{"compound": "Zr5Ni2Al", "space_group": "#139", "method": "r2SCAN", "incompressibility [GPa]": 113}
{"compound": "GaCr3S5", "space_group": "#1", "method": "r2SCAN", "incompressibility [GPa]": 50}
{"compound": "Y5Co2Al", "space_group": "#140", "method": "r2SCAN", "incompressibility [GPa]": 57}
{"compound": "Ba2PrInSe5", "space_group": "#36", "method": "r2SCAN+rVV10", "incompressibility [GPa]": 39}
{"compound": "NiAlCrO4", "space_group": "P4122", "method": "r2SCAN+U", "incompressibility [GPa]": 221}
{"compound": "C4H5N3S", "space_group": "#2", "method": "r2SCAN+rVV10", "incompressibility [GPa]": 14}
{"compound": "Nd12Re5C15", "space_group": "#189", "method": "r2SCAN", "incompressibility [GPa]": 121}
{"compound": "BaVO2(AsO4)", "space_group": "#14", "method": "r2SCAN", "incompressibility [GPa]": 64}
{"compound": "Mn3Fe8Si5", "space_group": "#221", "method": "r2SCAN", "incompressibility [GPa]": 236}
{"compound": "Y3Mg3PtCuZn", "space_group": "#174", "method": "r2SCAN", "incompressibility [GPa]": 66}
{"compound": "NiIr2Zn4", "space_group": "#139", "method": "r2SCAN", "incompressibility [GPa]": 173}
{"compound": "Sr2RhPtGa4", "space_group": "#38", "method": "r2SCAN", "incompressibility [GPa]": 63}
{"compound": "Fe3Au2", "space_group": "#139", "method": "r2SCAN", "incompressibility [GPa]": 160}
{"compound": "Zr6FeZn2", "space_group": "#189", "method": "r2SCAN", "incompressibility [GPa]": 98}
{"compound": "BaSrHfO4", "space_group": "#107", "method": "r2SCAN", "incompressibility [GPa]": 125}
{"compound": "Cu3AlSe4", "space_group": "I-42m", "method": "r2SCAN", "incompressibility [GPa]": 74}
{"compound": "LiMnP3O9", "space_group": "P212121", "method": "r2SCAN+U", "incompressibility [GPa]": 79}
{"compound": "AgCo2F6", "space_group": "P-1", "method": "r2SCAN+U", "incompressibility [GPa]": 77}
{"compound": "SmCd2", "space_group": "#191", "method": "r2SCAN", "incompressibility [GPa]": 57}
{"compound": "Y5SbS5", "space_group": "#12", "method": "r2SCAN+rVV10", "incompressibility [GPa]": 73}
{"compound": "full-Heusler Sr2AuBi", "method": "r2SCAN+rVV10", "incompressibility [GPa]": 41}
{"compound": "LiCo2Ge", "space_group": "#225", "method": "r2SCAN", "incompressibility [GPa]": 131}
{"compound": "Dy2O3", "space_group": "P-3m1", "method": "r2SCAN", "incompressibility [GPa]": 158, "measured": "Dy2O3 (Ia-3): bulk modulus 150 GPa (293 K)"}
{"compound": "RbNa5Be8O11", "space_group": "P-1", "method": "r2SCAN", "incompressibility [GPa]": 73}